First-principles data

Sb2ScAlO6 [#160], shear strain of +0.75% between the [1-100] and [0001] directions | PBEsol | static dielectric constant ε0 15.3
RbNaO (rubidium sodium oxide) [#166] | PBEsol (remark: doubtful: it relaxed to a cell whose proportions differ from the given one's by over 8%) | static dielectric constant ε0 8.5
LiIrS2 (lithium iridium sulfide) [#166] | PBEsol (remark: doubtful) | static dielectric constant ε0 35.5
Al5As2P3 [#160], under biaxial strain of +1.5% in the (0001) plane, other dimensions fixed | PBEsol | static dielectric constant ε0 11.2
LaLuNSeF [#12] | r2SCAN | static dielectric constant ε0 13.4
K3Ta2PO9 [#164] | r2SCAN+D3(BJ)-ATM | static dielectric constant ε0 56.5
KRbH2F4 [#97], at 8 GPa | r2SCAN+D3(BJ)-ATM | static dielectric constant ε0 5.0
Na4Be4AsP3 [#44] | PBEsol (remark: doubtful) | static dielectric constant ε0 11.7